1. trigonal Zn4Pt3Pd2 (P-3m1): r²SCAN 400–700 nm absorption cross section per volume of a sphere in water in the small-particle limit 23 μm²/μm³, 700–1350 nm absorption cross section per volume of a sphere in water in the small-particle limit 4.2 μm²/μm³